Computed values

A substitutional As impurity at the Te site (3-fold site) in ZrInAgTe3 (space group P-1, triclinic) (1 out of 18) was studied in DFT-LDA (remark: doubtful: it includes the strain energy of another functional's geometry), where its energy of substitution equals 0.48 eV.

Within r²SCAN, a substitutional S impurity at the Se site (next to 4 Zn) in Zn2CdSe2Te (space group Cm, monoclinic) (1 out of 12) is found to have an energy of substitution of -0.13 eV.

Within GGA-PBEsol, a substitutional Sn impurity at the In site in InCu2Ni (space group P4/mmm, tetragonal) (1 out of 8) is found to have an energy of substitution of -0.17 eV.

A substitutional Sn impurity at the Si site in Ge3SiC4 (space group Pm, monoclinic) (1 out of 4) was studied in DFT-LDA (remark: doubtful: it includes the strain energy of another functional's geometry), where its energy of substitution equals 1.03 eV.

Si substituting for Al (site 1 of 2) in Ga3Al2BAs6 (space group P1) (1 in 4) was studied in r2SCAN+rVV10, where its energy of substitution equals 1.85 eV.

Within HSE, a substitutional Br impurity at the O site (next to 1 Ir) in IrBa2O4 (space group I4/mmm, tetragonal) (1 out of 20) is found to have an energy of substitution of 1.55 eV.

A substitutional S impurity at the O site (site 7 of 8) in ZrSrP2O8 (space group P-1, triclinic) (1 out of 32) was studied in HSE, where its energy of substitution equals 3.68 eV.

A substitutional Ir impurity at the Nb site in AuNb3 (space group Pm-3n, cubic) (1 out of 24) was studied in r2SCAN+SOC (remark: doubtful: it includes the strain energy of another functional's geometry), where its energy of substitution equals -0.62 eV.

Within HSE, Sb substituting for Bi in Ag4SnBi (space group F-43m) (1 in 4) is found to have an energy of substitution of 0.22 eV.

A substitutional Mg impurity at the In site in InZnAg5 (space group P4/mmm, tetragonal) (1 out of 4) was studied in WC (remark: doubtful: it includes the strain energy of another functional's geometry), where its energy of substitution equals -0.50 eV.

A substitutional Pb impurity at the Bi site (site 2 of 2) in InBi2ScO6 (space group R3, rhombohedral) (1 out of 8) was studied in r²SCAN, where its energy of substitution equals 1.08 eV.

A substitutional S impurity at the Se site (site 3 of 4) in wurtz-kesterite ZnLi2GeSe4 (1 out of 16) was studied in r²SCAN, where its energy of substitution equals -0.27 eV.

Within r2SCAN+rVV10, a substitutional S impurity at the Cl site (site 1 of 2) in MnPbNa2Cl6 (space group R3, rhombohedral) (1 out of 24) (remark: doubtful: it includes the strain energy of another functional's geometry) is found to have an energy of substitution of 2.52 eV.

Within r2SCAN+SOC, a substitutional Li impurity at the Mg site in Al2GaZnMg (space group I4mm, tetragonal) (1 out of 5) is found to have an energy of substitution of -0.40 eV.

Within r²SCAN, Ag substituting for In (6-fold site) in SrIn5 (space group F-43m) (1 in 20) (remark: doubtful) is found to have an energy of substitution of 0.01 eV.

Within r²SCAN, a substitutional Sn impurity at the Zn site in Al6Zn2Ag3 (space group R-3m, rhombohedral) (1 out of 8) (remark: doubtful) is found to have an energy of substitution of 0.82 eV.